First-principles data

Q: What does Boltzmann transport at a constant relaxation time (r2SCAN's bands fitted to HSE06's, with spin-orbit coupling) give for tetragonal Zr<sub>2</sub>Ni<sub>2</sub>InBi (space group No. 122) (temperature: 900, bands: hse06)?
A: The Seebeck coefficient S at 900 K and zero doping is -147 μV/K.